Relaxed structures from a DFT study of an As vacancy near the interface of Al2O3 on cation-terminated In0.5Ga0.5As(001)

They can include metastable forms and reference structures, such as a clean host or a free molecule. Learned potentials proposed many of the starting structures, and made any amorphous part.

A periodic cell (Al58As47Ga28H2In28O98, charge -3), relaxed in HSE06:
261
Lattice="11.849 0 0 0 11.7451 0 0.4268 0.5867 31.418" pbc="T T T"
In 0.509 0.119 0.118
Ga 9.082 3.159 0.077
In 6.51 5.674 0.052
O 7.879 10.612 0.129
Ga 2.686 3.33 0.267
In 11.409 6.655 0.291
In 6.152 0.082 0.479
Ga 2.939 9.196 0.866
Ga 8.974 9.3 0.866
As 4.411 4.76 1.542
As 7.662 1.845 1.664
As 10.271 4.727 1.652
As 1.552 7.515 1.838
As 7.544 7.493 1.776
As 1.702 1.703 1.856
As 10.568 10.797 1.895
As 4.45 10.65 2.03
In 5.963 3.308 3.13
Ga 9.055 0.411 3.25
In 0.068 3.259 3.164
Ga 3.12 6.123 3.211
Ga 8.922 6.105 3.274
In 6.025 8.995 3.339
Ga 3.035 0.376 3.438
In 0.118 9.168 3.37
As 1.714 4.683 4.645
As 7.673 10.583 4.63
As 4.495 1.833 4.742
As 10.347 1.873 4.747
As 7.562 4.669 4.729
As 10.354 7.595 4.69
As 4.357 7.615 4.757
As 1.699 10.612 4.854
Ga 9.014 9.12 6.149
In 6.079 0.283 6.17
Ga 3.071 3.271 6.194
In 0.145 6.165 6.19
In 6.011 6.174 6.232
In 11.928 0.394 6.283
Ga 8.985 3.279 6.254
Ga 3.036 9.099 6.286
As 7.659 7.666 7.603
As 4.449 10.599 7.636
As 10.351 10.567 7.647
As 7.632 1.766 7.664
As 1.667 1.923 7.712
As 4.427 4.69 7.678
As 10.382 4.742 7.687
As 1.685 7.62 7.717
Ga 3.04 0.35 9.068
Ga 9.015 0.31 9.143
In 6.071 9.124 9.085
In 6.045 3.235 9.167
Ga 3.07 6.12 9.2
Ga 9.069 6.281 9.172
In 11.831 9.023 9.207
In 0.148 3.437 9.347
As 1.679 10.593 10.446
As 4.544 7.596 10.507
As 4.419 1.749 10.567
As 10.392 1.773 10.613
As 7.696 4.709 10.556
As 7.632 10.573 10.571
As 10.5 7.441 10.79
As 1.655 5.002 10.895
Ga 2.917 8.936 11.832
Ga 3.043 3.264 11.993
Ga 9.001 8.994 11.958
In 6.018 0.269 12.056
Ga 9.097 3.315 12.117
In 6.088 6.123 12.067
In 11.96 11.958 12.053
In 1.391 7.136 13.041
As 4.341 10.403 13.283
As 10.573 4.858 13.393
As 1.68 1.766 13.466
As 7.673 1.771 13.461
As 4.56 4.523 13.479
As 10.281 10.475 13.463
As 7.668 7.57 13.583
Ga 3.028 5.976 14.742
Ga 3.007 11.859 14.727
In 11.673 8.676 14.776
In 5.918 9.057 14.862
Ga 8.984 11.984 14.871
In 6.014 3.049 15.015
In 11.836 3.184 14.956
Ga 9.043 5.927 14.991
As 1.459 10.491 16.083
As 4.484 1.327 16.308
As 1.87 4.462 16.341
As 4.392 7.474 16.319
As 7.45 10.663 16.282
As 10.369 1.54 16.466
As 7.617 4.475 16.523
As 10.312 7.332 16.668
Ga 2.77 8.953 17.408
Ga 8.721 9.003 17.503
Ga 3.084 2.763 17.625
In 6.335 6.398 17.719
In 0.441 0.382 17.93
In 0.528 5.967 17.938
Ga 8.852 2.764 17.96
O 1.481 7.796 18.177
In 6.071 12.047 18.225
O 7.309 8.089 18.39
O 1.611 2.033 18.604
O 7.818 1.435 18.912
O 4.34 3.257 18.952
H 9.622 3.603 19.028
O 2.698 9.9 19.074
O 8.695 10.081 19.143
O 3.425 5.972 19.52
O 4.31 0.633 19.606
O 0.699 4.648 19.691
Al 1.205 8.654 19.661
Al 7.152 9.24 19.723
O 5.651 10.165 19.66
Al 4.613 4.774 19.766
O 6.098 5.769 19.774
O 11.42 9.306 19.836
O 11.62 11.733 19.879
Al 1.156 2.968 20.022
Al 10.154 10.618 20.083
Al 3.949 10.706 20.073
Al 4.378 2.193 20.549
O 11.977 7.116 20.597
Al 8.027 1.456 20.714
O 11.502 2.49 20.831
O 6.289 2.173 20.894
Al 3.167 6.781 20.985
O 2.372 8.301 20.973
O 9.593 0.494 21.085
O 2.6 2.942 21.066
Al 0.516 5.557 21.171
O 7.21 8.185 21.193
Al 6.232 6.67 21.318
O 4.784 3.995 21.375
Al 11.003 8.4 21.392
Al 11.46 0.793 21.521
O 8.589 3.085 21.48
O 9.591 9.617 21.482
O 3.183 10.638 21.787
Al 10.323 3.289 21.917
Al 6.73 3.667 21.877
O 7.377 11.918 21.915
O 2.169 5.64 21.97
O 4.605 6.911 21.994
O 10.99 4.942 22.143
O 4.322 1.215 22.179
O 6.981 5.418 22.335
O 1.25 0.933 22.372
Al 3.105 4.071 22.413
O 9.892 7.411 22.464
Al 8.479 8.569 22.496
O 0.375 9.104 22.527
Al 2.195 9.257 22.451
Al 6.012 1.088 22.575
Al 9.026 11.459 22.759
Al 2.884 12.128 22.797
O 10.908 11.474 22.999
O 11.016 2.434 23.306
O 6.563 2.688 23.334
Al 10.331 6.022 23.429
O 1.637 3.751 23.604
O 2.909 8.111 23.634
O 4.178 4.765 23.687
O 8.548 9.965 23.683
Al 1.013 2.084 23.751
Al 3.826 6.567 23.771
O 7.608 7.681 23.844
Al 11.855 10.276 23.813
O 8.892 1.13 23.933
Al 7.362 5.964 24
O 1.827 10.345 24.082
O 9.015 5.176 24.226
O 2.812 1.295 24.346
O 6.208 0.461 24.365
O 11.769 6.362 24.424
Al 7.39 1.76 24.547
Al 1.205 5.106 24.709
O 5.251 6.81 24.767
Al 10.324 1.708 24.902
Al 8.181 8.946 25.099
Al 2.418 8.983 25.088
O 12.102 1.452 25.215
Al 5.059 4.733 25.236
O 6.833 4.819 25.228
O 2.639 5.944 25.244
O 11.05 9.583 25.223
O 6.36 9.56 25.407
O 9.49 7.595 25.561
Al 8.559 4.155 25.721
Al 11.412 7.782 25.689
O 10.253 3.376 25.833
Al 3.718 1.506 25.857
Al 5.401 8.171 25.897
Al 6.109 11.255 25.855
O 7.868 2.522 26.002
O 4.632 3.086 25.959
O 1.256 8.323 26.206
O 3.734 8.778 26.222
O 9.771 0.524 26.296
O 1.044 4.322 26.303
O 4.614 11.863 26.532
O 8.608 9.726 26.681
Al 10.305 10.528 26.678
Al 0.77 1.066 26.814
O 4.533 5.402 26.913
Al 2.626 5.129 27.001
O 2.419 1.513 27.105
Al 11.45 3.678 27.108
O 11.149 6.589 27.054
Al 9.385 6.685 27.061
O 6.572 7.502 27.095
O 12.126 11.196 27.055
O 6.981 12.073 27.219
O 8.702 5.093 27.25
Al 8.478 1.333 27.375
Al 2.617 8.114 27.593
Al 4.851 3.704 27.724
O 11.587 2.074 27.872
O 1.93 6.475 27.975
Al 7.64 8.881 28.026
Al 5.592 6.372 28.142
O 3.101 3.835 28.195
O 10.842 9.482 28.196
O 4.171 7.592 28.42
O 6.069 9.734 28.442
Al 5.443 12.157 28.353
O 4.922 2.135 28.463
O 8.657 2.727 28.499
O 6.236 4.668 28.489
Al 12.121 6.231 28.451
O 8.873 7.507 28.468
Al 0.4 10.417 28.597
Al 3.093 1.98 28.744
Al 7.971 4.283 28.725
O 11.775 4.516 28.693
O 1.991 9.546 28.682
O 9.278 12.139 28.864
O 3.737 11.927 29.125
Al 10.695 1.354 29.26
Al 5.21 8.595 29.431
Al 10.002 8.518 29.451
O 8.465 9.571 29.481
O 11.46 7.225 29.679
O 11.828 11.745 29.735
O 6.186 7.146 29.763
Al 3.053 10.505 29.759
Al 8.097 11.22 29.789
O 6.532 12.067 29.841
O 1.728 2.134 29.903
Al 0.663 3.548 30.029
O 8.313 4.798 30.436
O 10.905 2.685 30.541
O 4.2 9.412 30.581
H 4.132 3.257 30.691
O 1.519 4.653 31.066
O 10.44 8.835 31.172
O 2.182 10.813 31.246

A periodic cell (Al58As47Ga28H2In28O98, charge -1), relaxed in HSE06:
261
Lattice="11.849 0 0 0 11.7451 0 0.4268 0.5867 31.418" pbc="T T T"
In 6.504 5.68 0.04
In 0.508 0.123 0.105
Ga 9.076 3.164 0.076
O 7.881 10.621 0.139
Ga 2.679 3.341 0.258
In 11.417 6.654 0.289
In 6.15 0.086 0.483
Ga 2.93 9.193 0.853
Ga 8.977 9.304 0.864
As 4.408 4.769 1.535
As 10.265 4.734 1.648
As 7.659 1.848 1.667
As 1.701 1.705 1.846
As 1.555 7.514 1.842
As 7.54 7.497 1.765
As 10.569 10.805 1.891
As 4.441 10.648 2.019
In 0.065 3.266 3.135
In 5.957 3.313 3.111
Ga 9.052 0.412 3.238
Ga 3.132 6.129 3.204
Ga 8.914 6.107 3.257
In 6.019 8.996 3.315
Ga 3.032 0.378 3.419
In 0.117 9.171 3.352
As 1.713 4.686 4.625
As 7.665 10.578 4.621
As 4.492 1.834 4.725
As 10.342 1.886 4.728
As 7.553 4.676 4.719
As 10.345 7.603 4.675
As 4.375 7.618 4.764
As 1.701 10.609 4.841
In 6.074 0.285 6.139
In 0.148 6.177 6.143
Ga 9.003 9.114 6.129
In 11.925 0.405 6.231
Ga 3.065 3.271 6.157
Ga 8.966 3.279 6.222
In 6.031 6.182 6.234
Ga 3.048 9.108 6.263
As 7.614 1.772 7.65
As 10.4 4.729 7.643
As 7.686 7.662 7.642
As 4.456 10.607 7.628
As 10.32 10.608 7.604
As 1.677 1.904 7.678
As 4.417 4.69 7.651
As 1.683 7.626 7.686
Ga 3.047 0.357 9.048
Ga 8.986 0.32 9.123
In 6.024 3.238 9.134
Ga 3.067 6.121 9.146
Ga 9.101 6.21 9.143
In 6.053 9.123 9.079
In 11.884 9.139 9.09
In 11.969 3.373 9.268
As 1.696 10.616 10.449
As 7.693 4.703 10.531
As 4.492 7.601 10.487
As 4.404 1.768 10.575
As 10.367 1.768 10.602
As 7.605 10.588 10.568
As 10.474 7.626 10.691
As 1.631 4.936 10.801
Ga 2.758 8.803 11.831
Ga 2.964 3.226 11.984
In 6.132 6.213 11.97
Ga 8.976 9.089 11.993
In 11.946 11.962 12.017
In 5.949 0.233 12.059
Ga 9.054 3.3 12.082
In 0.673 7.039 12.47
As 4.232 10.338 13.246
As 4.563 4.585 13.349
As 7.644 1.752 13.446
As 10.502 4.863 13.389
As 1.647 1.753 13.493
As 7.66 7.605 13.548
As 10.358 10.451 13.495
Ga 2.979 11.814 14.738
In 5.936 9.129 14.794
In 11.702 3.124 14.895
In 11.654 8.543 14.865
Ga 8.994 11.975 14.876
In 5.987 3.057 15
Ga 9.072 6.064 15.023
Ga 3.507 5.744 15.131
As 1.433 10.432 16.088
As 1.946 4.283 16.233
As 4.544 1.242 16.277
As 7.441 10.691 16.273
As 4.485 7.556 16.404
As 10.366 1.522 16.511
As 7.647 4.47 16.465
As 10.328 7.304 16.773
Ga 8.749 9.026 17.44
Ga 2.8 9.03 17.489
Ga 3.167 2.592 17.653
In 6.484 6.389 17.735
Ga 8.86 2.793 17.983
In 0.455 12.075 17.97
In 1.601 5.743 18.213
O 1.502 7.79 18.217
In 6.144 12.043 18.263
O 7.335 8.129 18.383
O 1.632 2.009 18.617
O 7.84 1.466 18.932
O 4.322 3.311 18.945
H 9.605 3.666 19.033
O 3.025 10.014 18.975
O 8.729 10.12 19.097
O 3.338 5.972 19.527
O 4.389 0.72 19.6
Al 0.933 8.369 19.74
Al 7.234 9.272 19.731
O 5.809 10.297 19.705
O 0.802 4.603 19.792
Al 4.613 4.796 19.785
O 6.04 5.841 19.761
O 11.298 9.238 19.852
O 11.64 11.684 19.916
Al 1.192 2.894 20.084
Al 10.128 10.633 20.101
Al 4.084 10.787 20.095
Al 4.425 2.231 20.592
Al 8.032 1.478 20.74
O 11.914 7.073 20.689
O 11.501 2.479 20.834
O 6.31 2.235 20.914
O 2.304 8.332 20.886
Al 3.138 6.834 21.035
O 9.596 0.508 21.088
O 2.635 2.91 21.104
O 7.207 8.202 21.194
Al 0.495 5.513 21.258
Al 6.232 6.698 21.329
O 4.766 4.035 21.378
O 8.601 3.101 21.506
Al 10.908 8.416 21.465
O 9.519 9.65 21.503
Al 11.455 0.785 21.556
O 3.224 10.645 21.769
Al 10.328 3.274 21.944
Al 6.786 3.684 21.924
O 7.38 11.949 21.931
O 2.171 5.658 21.988
O 4.597 6.928 21.965
O 4.348 1.21 22.191
O 10.955 4.933 22.187
O 6.968 5.444 22.347
O 1.26 0.926 22.372
Al 3.105 4.072 22.439
Al 2.176 9.29 22.398
O 9.835 7.424 22.5
Al 8.423 8.596 22.537
O 0.349 9.12 22.511
Al 6.024 1.097 22.626
Al 9.017 11.469 22.781
Al 2.897 12.122 22.802
O 10.897 11.468 23.006
O 11.033 2.401 23.302
O 6.57 2.702 23.369
Al 10.282 6.035 23.472
O 1.621 3.761 23.596
O 2.884 8.106 23.569
O 4.176 4.764 23.701
O 8.53 9.987 23.715
Al 1.032 2.074 23.769
Al 3.802 6.563 23.811
Al 11.854 10.284 23.825
O 8.893 1.151 23.943
O 7.577 7.708 23.869
Al 7.289 5.998 24.043
O 1.834 10.352 24.042
O 8.962 5.197 24.246
O 2.811 1.304 24.345
O 6.214 0.47 24.388
O 11.751 6.37 24.419
Al 7.396 1.766 24.587
Al 1.186 5.117 24.717
O 5.27 6.826 24.737
Al 10.327 1.714 24.919
Al 2.416 8.975 25.044
Al 8.174 8.962 25.13
O 12.106 1.453 25.227
Al 5.051 4.678 25.247
O 6.808 4.81 25.25
O 2.625 5.966 25.228
O 11.044 9.594 25.226
O 6.36 9.573 25.422
O 9.485 7.601 25.561
Al 8.549 4.166 25.731
Al 11.406 7.796 25.694
O 10.255 3.393 25.818
Al 3.705 1.49 25.874
Al 5.406 8.177 25.892
Al 6.105 11.258 25.879
O 7.869 2.535 26.035
O 4.625 3.06 25.97
O 1.256 8.333 26.174
O 3.731 8.77 26.175
O 9.765 0.534 26.302
O 1.045 4.329 26.303
O 4.602 11.853 26.545
O 8.609 9.734 26.703
Al 10.302 10.539 26.695
Al 0.758 1.072 26.834
O 4.522 5.392 26.895
Al 2.621 5.133 27.011
O 2.409 1.512 27.117
Al 11.443 3.691 27.109
O 11.148 6.6 27.052
Al 9.383 6.691 27.066
O 6.583 7.497 27.079
O 12.114 11.201 27.06
O 6.972 12.087 27.231
O 8.706 5.096 27.259
Al 8.476 1.335 27.395
Al 2.614 8.127 27.566
Al 4.845 3.701 27.738
O 11.573 2.088 27.876
O 1.927 6.49 27.961
Al 7.642 8.88 28.043
Al 5.595 6.37 28.124
O 3.097 3.84 28.201
O 10.841 9.483 28.203
O 4.176 7.602 28.379
O 6.071 9.732 28.441
Al 5.437 12.161 28.37
O 4.915 2.137 28.481
O 8.683 2.729 28.521
O 6.236 4.666 28.476
Al 12.121 6.243 28.451
O 8.873 7.509 28.476
Al 0.394 10.425 28.605
Al 7.972 4.282 28.73
O 11.777 4.527 28.691
O 1.988 9.552 28.663
Al 3.087 1.98 28.756
O 9.27 12.133 28.866
O 3.73 11.931 29.136
Al 10.672 1.373 29.264
Al 5.2 8.592 29.419
Al 10.004 8.519 29.461
O 8.463 9.565 29.502
O 6.174 7.141 29.749
O 11.46 7.229 29.683
O 11.817 11.762 29.732
Al 3.045 10.501 29.751
Al 8.094 11.217 29.8
O 1.723 2.146 29.912
O 6.528 12.064 29.851
Al 0.655 3.56 30.032
O 8.302 4.801 30.441
O 10.898 2.7 30.548
O 4.186 9.4 30.571
H 4.133 3.279 30.686
O 1.509 4.667 31.07
O 10.449 8.838 31.181
O 2.167 10.804 31.237

A periodic cell (Al58As47Ga28H2In28O98, net moment 1 μB), relaxed in HSE06:
261
Lattice="11.849 0 0 0 11.7451 0 0.4268 0.5867 31.418" pbc="T T T"
In 6.513 5.659 0.032
In 0.511 0.116 0.083
Ga 9.088 3.147 0.076
O 7.879 10.602 0.128
Ga 2.675 3.328 0.248
In 11.419 6.641 0.282
In 6.154 0.073 0.465
Ga 2.939 9.187 0.851
Ga 8.978 9.292 0.852
As 4.403 4.763 1.538
As 7.656 1.836 1.667
As 10.265 4.729 1.656
As 1.695 1.696 1.844
As 1.55 7.513 1.843
As 7.539 7.488 1.764
As 10.565 10.8 1.884
As 4.444 10.652 2.02
In 0.065 3.26 3.13
In 5.951 3.304 3.103
Ga 9.047 0.404 3.232
Ga 3.123 6.127 3.199
Ga 8.908 6.104 3.256
In 6.021 8.995 3.305
In 0.107 9.169 3.345
Ga 3.031 0.381 3.413
As 1.701 4.686 4.638
As 7.655 10.581 4.633
As 4.482 1.842 4.737
As 10.334 1.885 4.729
As 7.539 4.675 4.722
As 10.328 7.611 4.685
As 4.361 7.631 4.757
As 1.693 10.613 4.836
In 6.063 0.292 6.142
In 0.127 6.179 6.139
Ga 8.986 9.12 6.138
In 11.918 0.403 6.22
Ga 3.055 3.279 6.168
Ga 8.954 3.279 6.211
In 6.005 6.188 6.213
Ga 3.044 9.125 6.252
As 10.365 4.744 7.649
As 7.632 7.677 7.647
As 4.439 10.62 7.647
As 10.325 10.605 7.617
As 7.604 1.781 7.658
As 1.667 1.897 7.69
As 4.396 4.72 7.672
As 1.673 7.642 7.677
Ga 8.984 0.322 9.109
Ga 3.05 0.372 9.072
In 6.013 3.261 9.124
Ga 3.041 6.172 9.148
Ga 9.029 6.217 9.122
In 6.02 9.14 9.109
In 11.894 9.133 9.097
In 11.951 3.382 9.238
As 1.659 10.639 10.492
As 4.393 1.818 10.588
As 10.362 1.783 10.589
As 7.637 4.74 10.566
As 4.455 7.615 10.561
As 10.404 7.639 10.644
As 7.601 10.606 10.574
As 1.619 4.941 10.782
Ga 2.91 9.027 11.895
In 6.014 0.339 12.035
Ga 2.973 3.279 12.015
Ga 9.029 3.298 12.032
Ga 8.968 9.108 11.995
In 11.929 0.278 12.054
In 6.088 6.22 12.07
In 0.268 6.65 12.48
As 4.358 10.474 13.3
As 1.663 1.803 13.495
As 7.666 1.813 13.477
As 4.465 4.662 13.467
As 10.441 4.753 13.498
As 10.349 10.478 13.492
As 7.702 7.612 13.582
In 11.859 8.661 14.722
Ga 3.051 11.939 14.743
In 6 9.159 14.817
Ga 9.015 12.019 14.895
In 5.984 3.129 15.006
In 11.906 3.222 15.031
Ga 9.036 6.02 15.07
Ga 3.36 5.804 15.27
As 1.516 10.531 16.056
As 4.492 1.413 16.319
As 7.459 10.745 16.294
As 4.553 7.602 16.393
As 10.383 1.598 16.476
As 7.635 4.504 16.517
As 1.718 4.632 16.555
As 10.401 7.418 16.646
Ga 2.852 9.027 17.374
Ga 8.775 9.091 17.476
Ga 3.077 2.82 17.658
In 6.464 6.409 17.808
In 0.412 0.417 17.946
Ga 8.875 2.798 18.008
O 1.54 7.953 18.169
In 6.101 0.366 18.27
In 0.428 6.193 18.32
O 7.402 8.136 18.377
O 1.618 2.038 18.588
O 7.854 1.471 18.923
O 4.348 3.298 18.945
H 9.633 3.699 19.024
O 2.813 10.017 19.046
O 8.764 10.137 19.1
O 3.404 5.993 19.503
O 4.367 0.679 19.589
Al 1.381 8.966 19.581
O 0.73 4.585 19.744
Al 7.24 9.271 19.743
O 5.742 10.222 19.651
Al 4.598 4.805 19.787
O 6.091 5.798 19.785
O 11.536 9.311 19.84
O 11.652 11.74 19.888
Al 1.169 2.916 20.06
Al 10.208 10.606 20.109
Al 4.054 10.766 20.117
O 11.804 6.922 20.457
Al 4.407 2.22 20.579
Al 8.04 1.454 20.744
O 11.49 2.467 20.823
O 6.304 2.188 20.895
O 2.304 8.301 20.93
Al 3.126 6.786 20.98
O 9.601 0.458 21.096
O 2.623 2.909 21.076
Al 0.485 5.474 21.232
O 7.219 8.183 21.179
Al 11.038 8.312 21.329
O 4.778 3.997 21.374
Al 6.225 6.687 21.35
O 9.616 9.496 21.381
O 8.601 3.07 21.494
Al 11.458 0.798 21.585
O 3.208 10.606 21.768
Al 10.327 3.254 21.947
Al 6.745 3.665 21.906
O 7.381 11.917 21.921
O 2.147 5.637 21.968
O 4.579 6.907 21.97
O 4.34 1.168 22.168
O 10.988 4.883 22.224
O 6.962 5.416 22.347
O 1.272 0.906 22.369
Al 3.096 4.063 22.426
Al 2.189 9.23 22.449
O 9.927 7.364 22.461
Al 8.526 8.526 22.479
O 0.373 9.016 22.513
Al 6.02 1.069 22.613
Al 9.02 11.476 22.794
Al 2.896 12.088 22.807
O 10.906 11.407 22.978
O 11.037 2.321 23.271
O 6.564 2.672 23.35
Al 10.314 6.006 23.482
O 1.635 3.73 23.598
O 2.914 8.084 23.612
O 8.589 9.94 23.641
O 4.183 4.745 23.684
Al 1.053 2.045 23.773
Al 3.836 6.547 23.788
O 7.631 7.672 23.821
Al 11.84 10.201 23.793
O 8.891 1.133 23.949
Al 7.315 5.969 24.032
O 1.826 10.312 24.038
O 8.981 5.163 24.238
O 2.823 1.268 24.347
O 11.779 6.341 24.437
O 6.218 12.189 24.378
Al 7.385 1.753 24.584
Al 1.213 5.09 24.719
O 5.299 6.803 24.728
Al 10.337 1.689 24.921
Al 8.205 8.933 25.08
Al 2.43 8.96 25.073
O 12.116 1.445 25.23
Al 5.057 4.668 25.238
O 6.82 4.783 25.239
O 2.655 5.93 25.236
O 11.056 9.554 25.224
O 6.384 9.544 25.388
O 9.501 7.564 25.544
Al 8.558 4.142 25.722
Al 11.427 7.761 25.694
O 10.265 3.365 25.806
Al 3.719 1.469 25.873
Al 5.423 8.156 25.882
Al 6.117 11.226 25.868
O 7.873 2.512 26.035
O 4.635 3.043 25.962
O 1.272 8.309 26.194
O 3.752 8.753 26.196
O 9.779 0.507 26.295
O 1.059 4.305 26.306
O 4.616 11.827 26.538
O 8.622 9.705 26.67
Al 10.316 10.509 26.684
Al 0.768 1.052 26.834
O 4.544 5.373 26.9
Al 2.637 5.112 27.01
O 2.421 1.491 27.114
Al 11.451 3.67 27.101
O 11.158 6.577 27.056
Al 9.394 6.665 27.055
O 6.587 7.48 27.08
O 12.126 11.179 27.056
O 6.983 12.058 27.22
O 8.721 5.067 27.252
Al 8.486 1.306 27.385
Al 2.626 8.101 27.582
Al 4.864 3.68 27.731
O 11.584 2.07 27.876
O 1.939 6.463 27.971
Al 7.651 8.858 28.018
Al 5.607 6.35 28.127
O 3.115 3.819 28.201
O 10.846 9.466 28.202
O 4.183 7.576 28.4
O 6.079 9.717 28.43
Al 5.443 12.134 28.355
O 4.93 2.113 28.47
O 8.725 2.702 28.52
O 6.256 4.642 28.48
Al 12.131 6.22 28.451
O 8.881 7.487 28.461
Al 0.398 10.411 28.604
Al 3.101 1.964 28.748
Al 7.994 4.254 28.723
O 11.778 4.506 28.688
O 1.992 9.533 28.674
O 9.269 12.102 28.856
O 3.738 11.913 29.132
Al 10.653 1.37 29.251
Al 5.214 8.578 29.419
Al 10.006 8.497 29.45
O 8.463 9.539 29.489
O 11.464 7.207 29.683
Al 3.053 10.486 29.75
O 11.811 11.754 29.727
O 6.19 7.126 29.752
Al 8.091 11.188 29.784
O 6.531 12.045 29.841
O 1.74 2.135 29.916
Al 0.659 3.542 30.023
O 8.313 4.776 30.442
O 10.903 2.683 30.554
O 4.201 9.392 30.576
H 4.152 3.276 30.697
O 1.503 4.65 31.073
O 10.447 8.818 31.177
O 2.176 10.796 31.238
